{"compound": "orthorhombic ZrPtGe(001) on a tetragonal Nd2O2Te(101) substrate", "method": "r2SCAN+rVV10 with HSE06 band edges", "remark": "this method failed a lab check: a barrier's change between two metals on one substrate; 4f levels left out", "electron Schottky barrier [eV]": 1.17, "hole Schottky barrier [eV]": 1.00}
{"compound": "Ni(111) on SrO(001) (rock salt structure)", "method": "r2SCAN+rVV10 with HSE06 band edges", "electron Schottky barrier [eV]": 2.67}
{"compound": "TiC on BeTe(001)", "method": "r2SCAN with HSE06 band edges", "remark": "this method failed a lab check: a barrier's change between two contacts on one III–V crystal; this method failed a lab check: a barrier's change between two nitrides or other such compounds on Si or Ge", "electron Schottky barrier [eV]": 1.24, "hole Schottky barrier [eV]": 1.17}
{"compound": "silicon impurity on the gallium site at the ErAs(001)-on-GaAs(001) interface, arsenic-terminated", "system": "1.56 x 10^14 cm^-2", "method": "HSE06", "remark": "a nearly equal site gives another shift; the Fermi level reaches a band edge; a lone dopant may differ; an idealized interface; the same calculation in r2SCAN failed its lab check on Si and Ge", "n-type Schottky barrier ΦBn [eV]": 0.74, "hole barrier height [eV]": 0.61}